DFT results

fluorine interstitial in a-InGaZnO$_4$, avg. over sites
functional: HISS
remark: a learned potential made the glass; not checked against measurements; a lower hop is often missed; one hop doesn't show how mobile it is
lowest single-hop barrier (charge -1, F moves to another place): 1.16 eV

SnS-type monolayer of SnGeTe$_2$ (Ge and Te above, Sn and Te below), energy-minimized from a polar starting model
functional: PBEsol
remark: not checked against measurements
valence band maximum relative to the vacuum above: -4.277 eV
conduction band minimum relative to the vacuum above: -3.599 eV

clean InP(110) slab, surface In atom (bonded to H and 3 P; 0.1 Å below the adsorbate-free surface's top heavy atom) beside the adsorbed product of the step H2 → H* + H* (H2 dissociates at a bond to H), at a coverage of 0.68/nm²
functional: r2SCAN ΔSCF on r2SCAN+rVV10 geometries
remark: its lab check passed, but had no case like this; its calibration, in a metal, may not carry over; the product may have lower forms
core-level In 3d5/2 binding energy (from the vacuum level of the adsorbate-free surface, calibrated to one measured line): 449.02 eV

Mo/Mo(110), single adatom at a close-packed step with alternating Mo and Cu edge atoms
functional: transition-state theory on RPBE with r2SCAN+rVV10's prefactor
remark: the same calculation in r2SCAN+rVV10 missed its lab check on barriers; the adatom is metastable, as it's lower once it enters or rearranges the surface; the added element's arrangement is assumed; the prefactor is assumed, and may be tenfold off
rate per path of descending the step by exchange (25 °C): 45000 s⁻¹
rate per path of descending the step by exchange (100 °C): 1.5e+06 s⁻¹
rate per path of descending the step by exchange (250 °C): 8.7e+07 s⁻¹
rate per path of descending the step by exchange (400 °C): 8.2e+08 s⁻¹